Computed values

BaTiRhP2 (space group I-4m2), neutral Ti-on-Rh antisite, 25-atom cell by OFR2 (remark: doubtful: the average over energy may be far from the value at the Fermi level itself, and can even change the other way) → density of states within about 0.4 eV of the Fermi level 0.469 states/eV per atom
La1 Ni3 Zn2 (space group P6/mmm) by DFT-r2SCAN → density of states within about 0.4 eV of the Fermi level 0.504 states/eV per atom
Y2RuIr3Ga4 (space group P-4m2), neutral Ir-on-Ga antisite (site 1 of 3), 30-atom cell, from the pure elements by DFT-r2SCAN → formation energy 1.71 eV
Pd2 Se3 (space group R-3c), neutral point defect V(Pd), 30-site supercell, μ_Se at the Se-rich limit by OFR2 (remark: doubtful: it includes the strain energy of another functional's geometry) → formation energy 0.45 eV
YHfGe (space group P4/nmm), Sc substituting for Hf, 1 in 8 by DFT-HSE06 → density of states within about 0.4 eV of the Fermi level 0.551 states/eV per atom
Sc1 Zn3 Zr1, thin film exposing the (010) face, around 13 Å in thickness, indices relative to the ordered structure's axes, outermost Sc exchanged for Er by WC → magnetic moment 0.48 μB per atom
In3 Mg2 (10-11) (space group R-3m), 11.5 Å thin film by PET-MAD-S 1.6 (machine-learned potential) → surface energy 0.60 J/m²
S8 Se2 Ta1 W4 (space group Cm), two-dimensional (2D) nanosheet, 2-layer by r2SCAN+D3(BJ)-ATM → work function 5.73 eV
Ba3RuN3 (space group P63/m) by HISS → calculated band gap 0.00 eV
naquite (iron monosilicide), point defect Ti(Fe), 6.25% Ti substitution by DFT-PBEsol → calculated gap between filled and empty levels 0.000 eV
In2 Mg3 Ni2 (11-20) (space group R-3m), 11.2 Å thin film by DFT-PBEsol → calculated band gap 0.00 eV
Ag1 Au1 Pd1 Sc1 (100) (space group I-4m2), 6.0 Å thin film by DFT-r2SCAN → mean distance to the nearest neighbour 2.835 Å, distance between the film's outermost nuclei 4.337 Å, shortest distance between two atoms 2.781 Å
In3 Pt2 Sr1 (110) (space group Cmcm), 20.2 Å thin film by DFT-r2SCAN → surface energy 0.84 J/m²
Sb2 Sn1 Ti6, thin film exposing the (10-10) face, with a thickness of about 12 Å, orientation given in the ordered crystal's own axes by SG4 → density of states within about 0.2 eV of the Fermi level 1.250 states/eV per atom
Mg1 S3 Sr2 (10-10) (space group P-3m1), 14.0 Å thin film by DFT-HSE06 → mean distance to the nearest neighbour 2.689 Å, distance between the film's outermost nuclei 12.72 Å, shortest distance between two atoms 2.416 Å
Cu1 Hf1 Ir1 Sc1 (space group F-43m) by vdW-DF-cx (remark: doubtful: it includes the strain energy of another functional's geometry) → formation energy -0.65 eV per atom